According to r2SCAN+rVV10, orthorhombic Sc11Ir4In9 in Cmmm has a modulus of rigidity (G) of 50 GPa and a modulus of elasticity in tension of 128 GPa.

According to DFT-r2SCAN, the (116) surface of Ca2Pt7HgP3 in I-4m2 has a surface energy of 1.03 J/m^2.

At the full matrix elements in PBEsol, on HSE06's bands level, trigonal ZnHfN2 in P3m1 (carriers: electrons) shows an electron mobility calculated with full electron–phonon matrix elements of 24 cm²/Vs.

At the DFT-r2SCAN level, the (31-1) face of monoclinic Hf2Ti2N3 in C2/m (remark: on (31−1), next to Hf) shows a dissociation barrier of adsorbed NH3 (r2SCAN) of 0.81 eV and an energy of the NH3 dissociation transition state with the r2SCAN functional of -0.163 eV.

According to DFT-r2SCAN, tetragonal Nb3Mo5 in P4/mmm has an average volume per atom of 16.4 Å³ per atom.

At the r2SCAN+rVV10 level, the (110) face of tetragonal ZnInGeAs3 in I-42d shows a surface energy of 0.76 J/m^2.

At the DFT-r2SCAN level, the (11-20) face of rhombohedral Fe2Co4GaSi in R-3m shows a work function of 4.74 eV.

According to a fit to the RPA's screening (on r2SCAN's bands), Bi4Sb2S9 in C2/c has a screening wave vector of 1.17 Å⁻¹.